Simulation summary

r²SCAN+U run on Ba4MnNbO9 (P2, No. 3) finished: mass density = 5.72 g/cm³
r²SCAN run on Na2SrRu12O24 (I4/m, No. 87) finished: mass density = 6.92 g/cm³, formation energy ΔEcp relative to the most competing phases = 28 meV/atom, E_coh = 5.08 eV/atom, electronic DOS g(EF) = 0.25 per eV per atom
GGA-PBE run on Tl2PtI6 (P2_1/c, No. 14) finished: mass density = 6.28 g/cm³, formation energy ΔEcp relative to the most competing phases = -18 meV/atom, E_coh = 2.33 eV/atom
GGA-PBE run on MnPdAs (F-43m) finished: mass density = 7.31 g/cm³, formation energy ΔEcp relative to the most competing phases = 122 meV/atom, E_coh = 3.70 eV/atom, electronic DOS g(EF) = 0.29 per eV per atom